non-crystalline InGaZnO<sub>4</sub> formed by cooling at 270 kelvin per picosecond, O atom (bonded to 2 Ga and 2 Zn at 1.89 to 2.15 Å), defect-free, quenched sample 7 | LAK on r2SCAN geometries (remark: such values missed their lab check; a learned potential made the glass) | quadrupole coupling C_Q of ¹⁷O: -2.22 MHz